Simulation summary

[r²SCAN] cubic Al₂RuTi in #216, +2.4% biaxial strain in the (001) plane, other dimensions held: mean NN distance = 2.692 Å, minimum first-shell coordination distance d_min of Ti = 2.692 Å, maximum first-shell Ti–neighbour separation r_max = 2.692 Å
[GLLB-SC] ScAlN2 in R3m, at 4 GPa (remark: doubtful): hole conductivity effective mass (directional harmonic mean) = 2.855 mₑ
[GGA-PBEsol] rhombohedral MnLa₂Ba in #160: volume = 34.5 A^3/atom
[PET-OMat-S (machine-learned potential)] W2CoRh in Pmm2: volume = 14.1 A^3/atom
[HSE06] CaZrPt2Sn in I-4m2: DOS near EF (about ±0.2 eV) = 0.496 states/eV per atom
[LDA] Ti2Au3 in C2/m: calculated band gap = 0.00 eV
[PET-OMAD-S (machine-learned potential)] monoclinic In₂CdTe₂Se₂ in #5: formation energy = -0.42 eV/atom
[r²SCAN] tetragonal ZnFe₆Ge in #123, +0.8% biaxial strain in the (001) plane: volume = 12.1 A^3/atom
[HSE06] rhombohedral Al₂Ga₃P₂Sb₃ in #160, +2.25% shear strain between [11-20] and [1-100]: calculated band gap = 0.67 eV
[GGA-PBEsol] NaLaRuH6 in F-43m, +6.75% shear strain between [001] and [110]: energy relative to the unstrained structure = 5.068 meV per atom, shearing stress = 2.289 GPa
[GGA-PBEsol] In4AlP4Sb in R3m: volume = 26.1 A^3/atom
[GGA-PBEsol] rhombohedral InTa₂C in #160: formation energy = -0.46 eV/atom
[HSE06] rhombohedral NiBa₃O₄ in #167: formation energy = -2.28 eV/atom
[HSE06] tetragonal Ru₂Nb₅Ta in #139: DOS near EF (about ±0.2 eV) = 0.424 states/eV per atom
[GGA-PBEsol] RuNi2Al3 in P4/mmm: calculated band gap = 0.00 eV
[PBE0] tetragonal RbKH₂F₄ in #97, at 2 GPa: calculated band gap = 10.07 eV
[HSEsol] cubic RuTiSr₂O₆ in #225: highest spin moment of any atom = 1.280 μ_B
[HISS] tetragonal LiRh₂Si₂ in #127: DOS near EF (about ±0.2 eV) = 0.159 states/eV per atom
[HISS] orthorhombic Au₃Ta₂ in #69: DOS near EF (about ±0.4 eV) = 0.478 states/eV per atom
[r²SCAN] rhombohedral Ga₆InSb₅As₂ in #160: DOS near EF (about ±0.4 eV) = 0.042 states/eV per atom
[SevenNet-0+D3(BJ) (machine-learned potential)] tetragonal KRbS in #129: volume = 33.0 A^3/atom
[GGA-PBEsol] monoclinic IrLiRb₂I₅Br in #8: relative permittivity εr (electronic contribution, averaged over directions) = 4.209, n∞ (orientational average) = 2.051
[LDA] Li2Sr2PAs in P-6m2: formation energy = -1.06 eV/atom
[r2SCAN+rVV10] rhombohedral graphite (C) in #166, -1% uniaxial strain along [11-20] (remark: without LO-TO splitting): highest Γ-point phonon frequency = 1624 1/cm; vs measured: unstrained C (diamond, Fd-3m): highest zone-centre phonon = 1332 cm⁻¹ (single crystal, T2g, Raman)
[G0W0+BSE] gamma-Mg₂GeO₄, -1.5% uniaxial strain along [001]: RI at 589 nm (incl. excitons) = 1.759; vs measured: unstrained Mg2GeO4 (spinel, Fd-3m): refractive index = 1.768 (at 589 nm)
[r2SCAN+rVV10] monoclinic GaInAu₂Se₂Te₂ in #5: formation energy = -0.27 eV/atom
[HSE06] In2GaAlN4 in R3m: calculated Eg^dir = 1.631 eV
[optB88-vdW] cubic Ni₇Ge in #225, +3.6% biaxial strain in the (001) plane: magnetic moment per atom = 0.30 μ_B/atom
[LDA] LiLu2AuO2Te2 in P-4m2: hole conductivity effective mass (directional harmonic mean) = 0.396 mₑ
[PET-OMAD-S (machine-learned potential)] orthorhombic Al₄NP₂As in #38: formation energy = -0.53 eV/atom
[HSE06] monoclinic MoW₄Nb in #12: volume = 16.0 A^3/atom
[BEEF-vdW] NiAl3 in P-1: DOS near EF (about ±0.4 eV) = 0.468 states/eV per atom